Calculated properties

Task: estimate the HSE06 result for Ba2Sr4Te5S [P-1, No. 2].
Answer: calculated E_g 2.4 eV

Q: What does HSE06 give for a 2D slab of NbS2 (niobium disulphide) (remark: doubtful: this k-mesh is coarse for a metal)?
A: The work function Φ is 5.3 eV.

Q: What does HSE12 give for a (11-20) slab of Na4AgI5 [R-3m, No. 166] (film thickness 6.7 Å)?
A: The calculated E_g is 3.6 eV.

Q: What does optB88-vdW give for Ag substituting for Cu (6-fold site) in ScCu5 [P6/mmm] (1 in 30) (remark: doubtful: it includes the strain energy of another functional's geometry)?
A: The ΔE_sub is 0.4 eV.

Task: estimate the r2SCAN result for K2MnHgCl6 [P-1, No. 2] (remark: not the ground state; doubtful).
Answer: hole effective mass m_h* harmonically averaged over directions 0.738 m₀

Task: estimate the HSE06 result for RuCoGaGe [F-43m, No. 216].
Answer: density of states within about 0.4 eV of the Fermi energy 0.276 states/eV per atom

Q: What does PET-OMat-S (machine-learned potential) give for molybdenum substituting for tungsten in WH (tungsten monohydride) [P-3m1, No. 164] (sublattice concentration 1/18)?
A: The ΔE_sub is -0.3 eV.

Task: estimate the PBEsol result for a (11-20) slab of Hf2CBi [P6_3/mmc, No. 194] (film thickness 6.8 Å) (remark: doubtful).
Answer: density of states within about 0.2 eV of the Fermi energy 0.565 states/eV per atom

Task: estimate the PBEsol result for palladium substituting for tantalum in theta-tantalum mononitride (sublattice concentration 1/18).
Answer: density of states within about 0.4 eV of the Fermi energy 0.147 states/eV per atom

Q: What does r2SCAN give for a (1 1 0) slab of TiTa2C2 [C2/c, No. 15] (film thickness 13.3 Å)?
A: The work function Φ is 3.7 eV.

Task: estimate the MACE-MPA-0 (machine-learned potential) result for Li2SrSe2 [P-3m1].
Answer: bulk modulus 38 GPa

Q: What does vdW-DF2 give for a 2D slab of InCrS3?
A: The E_vac − E_CBM is 5.2 eV.

Q: What does HSE06 give for selenium substituting for tellurium (site 1 of 2) in Y6PtTe3S2 [C2/m, No. 12] (sublattice concentration 1/12)?
A: The density of states within about 0.4 eV of the Fermi energy is 0.327 states/eV per atom.

Task: estimate the PBEsol result for NiAsO4 [I41md].
Answer: cell volume per atom 9 Å³/atom

Task: estimate the vdW-DF-C09 result for Se substituting for Bi in Bi2Si3O9 [P63/m] (1 in 4).
Answer: net spin magnetization integrated over the cell 1 Bohr magnetons and maximum site-projected spin moment 0.570 Bohr magnetons

Task: estimate the PBEsol+D3(BJ) result for a 2D slab of As2SSe2 [R-3m, No. 166] (2 monolayers).
Answer: cleavage energy 0.7 J/m2

Q: What does PBEsol give for a (1 0 0) slab of Ti2Se [C2/m, No. 12] (film thickness 20.6 Å)?
A: The density of states within about 0.2 eV of the Fermi energy is 1.071 states/eV per atom.

Task: estimate the r2SCAN result for AgSn5 [Cmmm, No. 65].
Answer: density of states within about 0.2 eV of the Fermi energy 0.466 states/eV per atom

Q: What does TM give for YRuIrSi2 [I-4m2, No. 119]?
A: The density of states within about 0.4 eV of the Fermi energy is 0.343 states/eV per atom.

Task: estimate the HISS+SOC result for a (1 0 0) slab of HgZn2S2Te [Imm2, No. 44] (film thickness 8.0 Å) (remark: doubtful: this k-mesh is coarse for a metal).
Answer: E_vac − E_CBM 3.6 eV

Task: estimate the PBEsol result for VZnPt7 [Imm2, No. 44].
Answer: formation energy -0.4 eV atom⁻¹

Q: What does r2SCAN give for a (10-10) slab of Hf3RhCo2Al3 (slab thickness of about 12 Å, indexed in the ordered cell, Hf atoms nearest the surface replaced with Ti)?
A: The work function Φ is 4.0 eV.

Task: estimate the OFR2 result for a neutral hydrogen interstitial defect in TiSn4Se10 [P-3m1, No. 164] (vs. pure elements, 45 atoms/cell) (remark: doubtful: it includes the strain energy of another functional's geometry).
Answer: formation energy 0.8 eV

Q: What does LDA give for gold substituting for silver (site 5 of 5) in Co4Ag5Cu3 [P3m1, No. 156] (20% Au-doped)?
A: The density of states within about 0.4 eV of the Fermi energy is 0.764 states/eV per atom, the degree of spin polarisation around E_F is -55.76 %, the net spin magnetization integrated over the cell is 6.611 Bohr magnetons and the maximum site-projected spin moment is 1.742 Bohr magnetons.

Task: estimate the PBEsol result for a neutral nickel antisite on the chlorine site in KNiRhCl6 [P312, No. 149] (27-atom simulation cell).
Answer: maximum site-projected spin moment 1.405 Bohr magnetons

Task: estimate the HSE12s result for the (11-20) surface of Co3Zn [P-6m2] (5.0 Å film) (remark: doubtful: it includes the strain energy of another functional's geometry).
Answer: surface formation energy 1.0 J/m2

Task: estimate the LDA result for the (010) surface of Cd2STe [Pmc21] (15.0 Å film) (remark: doubtful: it includes the strain energy of another functional's geometry).
Answer: surface formation energy 0.4 J/m2

Task: estimate the HISS result for a (0 0 1) slab of HfZrCoAs [P2_1/m, No. 11] (film thickness 14.0 Å) (remark: doubtful: it includes the strain energy of another functional's geometry).
Answer: surface formation energy 1.9 J/m2

Task: estimate the TM result for Ru2Al3Ga [C2].
Answer: E_mix (ref. RuAl2 and RuGa2, both Fddd) -5.234 meV/atom

Q: What does rev-vdW-DF2 give for Mo substituting for Ti in Hf2TiInN [P4/mmm] (1 in 6) (remark: doubtful: it includes the strain energy of another functional's geometry)?
A: The ΔE_sub is 1.2 eV.

Task: estimate the rVV10 result for bismuth substituting for antimony in Hf4SbAs2P [P-6m2, No. 187] (sublattice concentration 1/4) (remark: doubtful: it includes the strain energy of another functional's geometry).
Answer: ΔE_sub 0.8 eV

Q: What does PBEsol give for a (10-10) slab of Hf3Zr3AuSb2 [P-62m, No. 189] (film thickness 20.0 Å)?
A: The density of states within about 0.2 eV of the Fermi energy is 0.881 states/eV per atom.